First-principles data

Within r²SCAN, an O atom (bonded to 1 In, 1 Ga and 2 Zn; 3.12 Å from the defect) at an O vacancy (charge +2; the missing O was bonded to 1 In and 2 Zn; nearest metals Zn at 2.0 Å, In at 2.2 Å, Zn at 2.4 Å, Ga at 2.7 Å and Ga at 2.7 Å) in amorphous form of InGaZnO4 (remark: such values missed their lab check; a learned potential made the glass) is found to have a ¹⁷O quadrupole coupling constant (C_Q) of -2.37 MHz and an asymmetry η_Q of the quadrupole coupling tensor of 0.37.
gaseous SnH2(thf) (name: dihydrido(tetrahydrofuran)tin) was studied in binary-encounter-Bethe (BEB) theory on Hartree-Fock orbitals with an ωB97M-V threshold (remark: this method missed its lab check), where its maximum total EI cross section equals 16.3 Å².
Within r²SCAN, Al on Si's site next to a vacancy of O in ZrSiO4 (space group I41/amd) (charge +1) (remark: such values missed their lab check) is found to have an O 1s core-electron binding energy shift ΔCEBE referenced to defect-free bulk (initial-state model, mean of 2 atoms at a distance of 3.8 Å from the defect centre) of 0.35 eV, an initial-state shift in Si 2p core-electron binding energy (ΔCEBE) from its perfect-crystal value, for a single atom 4.0 Å from the defect center of 0.39 eV, an initial-state shift in Si 2p core-electron binding energy (ΔCEBE) from its perfect-crystal value, for a single atom 5.1 Å from the defect center of 0.47 eV, an initial-state shift in O 1s core-electron binding energy (ΔCEBE) from its perfect-crystal value, for a single atom 5.3 Å from the defect center of 0.70 eV and an initial-state shift in O 1s core-electron binding energy (ΔCEBE) from its perfect-crystal value, for a single atom 5.5 Å from the defect center of 0.57 eV.
Within harmonic transition-state theory on RPBE//rev-vdW-DF2, AlCl3* dissociation to AlCl2* and Cl* on the Al/Ni-terminated NiAl(110) surface at a preadsorbed CH2CHCH2 coverage of 3.2 nm⁻² (0.94 nm² surface supercell) (remark: the surface itself rearranges; any barrier to entering the layer is left out; may be too fast, as any rise to the separated fragments isn't counted) is found to have a log10 of the reactive sticking probability at 300 °C, assuming no blocking by the layer of -6.9.
Within ωB97M-V/SMD//B3LYP-D4, HCl-induced Ti–O bond scission in TiF3-OSi(OH)3 (a cluster representing titanium silicate) in water (pathway with the new ligand coordinating to the metal first, 3 additional explicit waters, preformed etchant complex at 1 mol/L) (remark: this method missed its lab check; the change with temperature is unreliable; rough, as its top isn't a saddle; the metal has fewer neighbors than in many solids, so may react far more easily than its film; the metal may hold too few waters; ωB97M-V's barriers on metals are below measured ones; forms with a further bridge, which can be much lower, were left out) is found to have a ΔG‡(80 °C, largest rise from reactants or any earlier minimum) of 42.7 kJ mol⁻¹ and a log10 of the Eyring rate constant per bond (s⁻¹) at 80 °C and 1 M preassociated etchant of 6.5.
Within r²SCAN, an O–O defect pair (O_C–O_C) in 3C-SiC (3C polytype, charge +2, Cs symmetry, atom: the defect's O with the longer distance to its nearest Si, with 3 Si as neighbours) is found to have a single-atom spring constant k_max along the stiffest direction with all other atoms clamped of 13.6 eV/Å², a second-largest eigenvalue of the single-atom Hessian (all other atoms frozen) of 13.0 eV/Å² and an on-site IFC (softest axis, other atoms fixed) of 10.1 eV/Å².
Within rev-vdW-DF2, adsorbed HI on Rh(111) bearing 1.3 preadsorbed 1,1,1,5,5,5-hexafluoroacetylacetonate (hfac) groups per nm² (1.57 nm² cell, hfac: hexafluoroacetylacetonate) is found to have a q_ads (Bader) of 0.29 e, a Δφ on adsorption of -0.33 eV and a highest harmonic wavenumber of the adsorbate of 1971 cm⁻¹.
Within G0W0@ωB97X-D3(BJ)//ωB97X-D3(BJ), gaseous TaCl3(OiPr) (name: trichloro(isopropoxo)tantalum) (remark: not checked against measurements) is found to have an ionisation energy of occupied level 1, counted from the highest, degenerate levels grouped of 7.1 eV, an ionisation energy of occupied level 2, counted from the highest, degenerate levels grouped of 11.3 eV, an ionisation energy of occupied level 3, counted from the highest, degenerate levels grouped of 11.5 eV, an ionisation energy of occupied level 4, counted from the highest, degenerate levels grouped of 12.0 eV, an ionisation energy of occupied level 5, counted from the highest, degenerate levels grouped of 12.1 eV and an ionisation energy of occupied level 6, counted from the highest, degenerate levels grouped of 12.4 eV.
Within r2SCAN+rVV10, the band of the rock of CH3 bonded to C (2 modes per cell) at the reacting site before the step Et* → CH2=CH2* + H* (earlier: Et is adsorbed alone) on uncovered (0001) face of ruthenium (1.0 nm² supercell) is found to have a share of the assigned vibration in the band of 69 %.
Co at an interstitial site in HfB2 (space group P6/mmm) was studied in r²SCAN (remark: not checked against measurements; may not be converged with the cell's size; it pushes an atom of B off its site), where its heat of solution of Co from bulk cobalt equals 6.73 eV.
A surface Pt atom (bonded to H and 9 Pt; level with the adsorbate-free surface's top heavy atom; one of 3 alike) beside the adsorbed product of the step SiH4 → SiH3* + H* on bare Pt(111) (coverage 0.94 per nm²) was studied in r2SCAN+rVV10 (remark: the program warned about the relaxation's electronic state; the product may have lower forms), where its platinum–hydrogen bond length equals 1.87 Å, its length of the shortest platinum–platinum bond equals 2.74 Å and its largest bond length d(Pt–Pt) equals 2.85 Å.
Within r²SCAN, a threefold-coordinated Si atom with one dangling bond and three Si neighbours, near the interface between HfSiO4 and Si(001) (0.6 Å into the Si from interface 1, the upper (001) face of Si against HfSiO4, total charge +1, reaction: Si-H + H on an anion → bare Si + H2) (remark: one path at one site in one model; the H2 is bound to the site; the reactants have a lower arrangement; the same calculation in HSE06 missed its lab check) is found to have a ΔE_IS relative to a lone neutral dangling bond, H2 gas and a hole at E_v of Si of -0.31 eV.